First-principles data

SrMo2Si2C (space group P4/mmm); HSE06; volume 16.3 Å³ per atom
Ba2AgCu (space group P4/mmm); PBEsol; elastic constant C33 45.79 GPa; elastic constant C44 14.02 GPa; Drude plasma energy (mean over directions) 4.757 eV; Drude plasma energy (in the basal plane) 4.924 eV; Drude plasma energy (along c) 4.402 eV; resistivity times mean free path, ρλ (mean over directions) 11.64 10⁻¹⁶ Ω m²
Ag2PSe4 (space group I-42m); r2SCAN+rVV10+SOC; density of states within about 0.2 eV of the Fermi level 0.480 states/eV per atom
L12-ordered Fe3Pt, (111) biaxial strain, ε = +3%; LDA; net magnetic moment 2.07 μB per atom [experiment: unstrained Fe3Pt (Cu3Au (L1_2) type, ordered, Pm-3m): saturation moment per atom = 2.2 μB (extrapolated to 0 K, magnetization)]
CdSc4P4S (space group R3m); PBEsol; formation energy -0.88 eV per atom
Al3PAsSb (space group P3m1); mTASK; mean electron effective mass 0.32 electron masses
MgLaCu2P2 (space group P-3m1); r2SCAN; theoretical band gap 0.00 eV
CTi2 (space group P-3m1); r2SCAN+SOC; density of states within about 0.2 eV of the Fermi level 0.709 states/eV per atom
Sn2GeSi (space group Pmm2), (001) biaxial strain, ε = +0.75%; PBEsol; volume 27.9 Å³ per atom
Pd6HfSn (space group Fm-3m); SCAN; density of states within about 0.4 eV of the Fermi level 0.188 states/eV per atom
SiAsS (space group P-1), ε_[100] = +2.4%, uniaxial; DD-r2SCANH; theoretical smallest direct gap 2.972 eV
W3Ta (space group Pmm2); r2SCAN+rVV10+SOC; formation energy 0.10 eV per atom
Zr3NbGa2N2 (space group P3m1); r2SCAN+SOC; volume 15.6 Å³ per atom
SnTi2S6 (space group C2/m), in the unit cell of SnTi2Se6; LDA; theoretical band gap 0.53 eV
V3S2 (space group I4/mmm), under 6 GPa; rVV10; density of states within about 0.2 eV of the Fermi level 0.705 states/eV per atom
Ir10NiPt (space group I4/mmm); r2SCAN; density of states within about 0.4 eV of the Fermi level 1.047 states/eV per atom; highest zone-centre vibration of the computed cell 196.0 cm⁻¹; energy of mixing from Ir5Pt and Ir5Ni in the P4/mmm structure 0.743 meV/atom
WMoRhAg (space group Pmmm); HSE06; density of states within about 0.2 eV of the Fermi level 0.710 states/eV per atom; mean Fermi velocity 4.193 10⁵ m/s; shear modulus (Hill average) 89.73 GPa; Young's modulus (Hill average) 241.2 GPa; Poisson's ratio (Hill average) 0.344; longitudinal speed of sound in a polycrystal 5.285 km/s
Ti3S2Se4 (space group P-3m1); rVV10; formation energy -1.20 eV per atom
Mg2HgGe (space group Fm-3m); LDA; bulk modulus 65 GPa
α-N (space group Pa-3); vdW-DF3-opt1; volume 19.6 Å³ per atom
InGa3Sb2As2 (space group Pm); PBEsol; bulk modulus 55 GPa
CdAlAsS (space group R3m), on the lattice of CdGaAsS; WC; theoretical smallest direct gap 1.266 eV
K4CdAs2 (space group R-3m), under 2 GPa; r2SCAN; change in volume -9.471 %
Sc3InN4 (space group Cmmm); r2SCAN+D3(BJ); theoretical band gap 1.16 eV